{"formula": "Na₂BaSrB₂O₆", "sg": "Cm", "xc": "DFT-r2SCAN", "remark": "doubtful: it includes the strain energy of another functional's geometry", "energy of mixing from NaBaBO3 and NaSrBO3 in the C2/m structure [meV/atom]": 5.249}